First-principles data

Q: What does PBEsol on HSE06 geometries give for a W_{Hf}-Sr_{Hf} pair in monoclinic HfO2 (charge +1, spin 1/2, about C1 symmetry, nucleus: Sr with 7 O at 2.33 to 2.47 Å, part of the defect, 2.37 Å from the atom with the most spin) (remark: this charge is never the stable one; the isotropic part lacks core polarization)?
A: The isotropic ⁸⁷Sr hyperfine coupling constant is -13.4 MHz and the axial hyperfine constant b(⁸⁷Sr) (with A∥ = a + 2b) is -5.64 MHz.

Task: estimate the r2SCAN on HSE06 geometries result for an Ag_{Ti} center in tetragonal SrTiO3 (charge -1, spin 1, about C1 symmetry, nucleus: Sr with 12 O at 2.60 to 2.98 Å, 3.37 Å from the atom with the most spin, mean of 4 alike) (remark: some of the distortion may be the host's own; the isotropic part lacks core polarization).
Answer: isotropic ⁸⁷Sr hyperfine coupling constant 0.95 MHz and axial hyperfine constant b(⁸⁷Sr) (with A∥ = a + 2b) -0.02 MHz